{"compound": "RbK2InBr4", "space_group": "P2/m, no. 10", "method": "r2SCAN+rVV10", "absolute value of the nuclear quadrupole coupling constant of indium [MHz]": 10.3, "highest-frequency In NQR line [MHz]": 1.71}
{"compound": "BaPtGeO6", "space_group": "P312", "method": "r²SCAN", "absolute value of the nuclear quadrupole coupling constant of germanium [MHz]": 8.15, "highest-frequency Ge NQR line [MHz]": 1.36, "main component Vzz of the EFG tensor at O [×10²¹ V/m²]": 9.60, "O quadrupolar asymmetry parameter ηQ": 0.39, "absolute value of the nuclear quadrupole coupling constant of oxygen [MHz]": 5.94, "highest-frequency O NQR line [MHz]": 1.73}
{"compound": "Zn2BeO3", "space_group": "Imm2, no. 44", "method": "r²SCAN", "absolute value of the nuclear quadrupole coupling constant of beryllium [MHz]": 0.260, "highest-frequency Be NQR line [MHz]": 0.137}
{"compound": "La2HfN2Se2", "space_group": "I4/mmm", "method": "r²SCAN", "absolute value of the nuclear quadrupole coupling constant of hafnium [MHz]": 5241, "highest-frequency Hf NQR line [MHz]": 1123, "main component Vzz of the EFG tensor at N [×10²¹ V/m²]": -4.02, "N quadrupolar asymmetry parameter ηQ": 0.40, "absolute value of the nuclear quadrupole coupling constant of nitrogen [MHz]": 1.99, "highest-frequency N NQR line [MHz]": 1.69}
{"compound": "BaAlTaO5", "space_group": "C2/c, no. 15", "method": "r²SCAN", "absolute value of the nuclear quadrupole coupling constant of aluminum [MHz]": 2.30, "highest-frequency Al NQR line [MHz]": 0.652, "main component Vzz of the EFG tensor at Ta [×10²¹ V/m²]": 19.8, "Ta quadrupolar asymmetry parameter ηQ": 0.70, "absolute value of the nuclear quadrupole coupling constant of tantalum [MHz]": 1519, "highest-frequency Ta NQR line [MHz]": 309}
{"compound": "La3CuIn3Ge2", "space_group": "P-62m, no. 189", "method": "r²SCAN", "absolute value of the nuclear quadrupole coupling constant of copper [MHz]": 7.46, "highest-frequency Cu NQR line [MHz]": 3.73, "main component Vzz of the EFG tensor at In [×10²¹ V/m²]": -7.48, "In quadrupolar asymmetry parameter ηQ": 0.64, "absolute value of the nuclear quadrupole coupling constant of indium [MHz]": 140, "highest-frequency In NQR line [MHz]": 22.5}
{"compound": "Sc2HfP", "space_group": "Cmcm, no. 63", "method": "r²SCAN", "absolute value of the nuclear quadrupole coupling constant of hafnium [MHz]": 1648, "highest-frequency Hf NQR line [MHz]": 348, "main component Vzz of the EFG tensor at P [×10²¹ V/m²]": -2.13, "P quadrupolar asymmetry parameter ηQ": 0.92}
{"compound": "SrCu2Ga", "space_group": "Pmmn, no. 59", "method": "r²SCAN", "absolute value of the nuclear quadrupole coupling constant of copper [MHz]": 30.4, "highest-frequency Cu NQR line [MHz]": 15.4, "main component Vzz of the EFG tensor at Ga [×10²¹ V/m²]": 4.20, "Ga quadrupolar asymmetry parameter ηQ": 0.67, "absolute value of the nuclear quadrupole coupling constant of gallium [MHz]": 17.3, "highest-frequency Ga NQR line [MHz]": 9.30}